DFT results

Task: estimate the r2SCAN result for ScMg$_3$N$_3$ (space group P$\bar{3}$1m, No. 162).
Answer: volume per atom 12.2 Å³ per atom

Task: estimate the r2SCAN result for MnScN2 (space group P3m1).
Answer: ρ$_{calc}$ 4.59 g/cm^3, cohesive energy per atom 5.35 eV per atom and electronic DOS g(E$_F$) 0.345 per eV per atom

Q: What does r2SCAN give for ScInN2 (space group P2/m)?
A: The calculated minimum direct energy gap is 0.16 eV.

Q: What does r2SCAN+rVV10 give for Na$_3$SbTeSe$_3$(10$\bar{1}$1) surface (space group R3m, No. 160)?
A: The specific surface energy is 0.34 J m⁻².

Task: estimate the r2SCAN result for InRuCa$_3$P$_4$ (space group P$\bar{4}$m2, No. 115).
Answer: volume per atom 22.3 Å³ per atom

Task: estimate the r2SCAN result for Sc$_2$CaSi$_2$ (space group P2$_1$/c, No. 14).
Answer: volume per atom 21.8 Å³ per atom

Task: estimate the LDA result for ordered MnHg$_{0.5}$Cd$_{0.5}$ (space group I4/mmm, No. 139) (compare: mixture).
Answer: calculated LDA band gap 0.00 eV

Task: estimate the r2SCAN+rVV10 result for tin carbide (space group P$\bar{3}$m1, No. 164) (remark: the magnetic order is undecided).
Answer: maximum magnetic moment on an individual atom 0.20 μB, magnetisation μ$_{0M}$ 0.01 T and unsigned degree of spin polarisation at E$_F$ 7 %

Q: What does r2SCAN give for ZrInN (space group P4/nmm, No. 129)?
A: The net magnetization is 0.00 μB/atom.

Q: What does r2SCAN give for Al$_3$CuO$_6$ (space group Pna2$_1$, No. 33)?
A: The volume per atom is 9.2 Å³ per atom.

Task: estimate the r2SCAN+rVV10 result for Re$_3$Tl$_2$Cl$_{18}$ (space group P1, No. 1).
Answer: bulk modulus B$_0$ 15 GPa

Task: estimate the HSE06+D3 result for thallium(I) selenide (space group P31m, No. 157).
Answer: net magnetization 0.00 μB/atom

Task: estimate the r2SCAN+DMFT at 600 K with a fixed double counting result for Al$_3$Mn$_2$ (space group I4/mmm, No. 139) (double counting: fixed, bands: r2scan, kelvin: 600).
Answer: magnetic-ion share of the DMFT DOS at the gap edge where that share is smaller (0 if gapless or if a wide band sets the gap) 0.00 %

Task: estimate the r2SCAN+rVV10 result for Ge$_5$OSe$_4$ (space group P2$_1$/c, No. 14).
Answer: ρ$_{calc}$ 5.15 g/cm^3, ΔE vs. competing phases 72 meV atom⁻¹ and cohesive energy per atom 3.80 eV per atom

Task: estimate the r2SCAN result for Ge2C (space group Cmmm) (no spin).
Answer: ρ$_{calc}$ 4.58 g/cm^3 and cohesive energy per atom 5.04 eV per atom

Task: estimate the HSE06 result for Ba$_2$Sb$_2$Te$_3$ (space group R$\bar{3}$m, No. 166) (remark: without spin-orbit coupling).
Answer: calculated energy gap 0.00 eV